DFT results

Within revPBE, monoclinic Au3Al2GaS6 in Cm (remark: doubtful) is found to have a density of states within about 0.4 eV of the Fermi level of 0.345 states/eV per atom.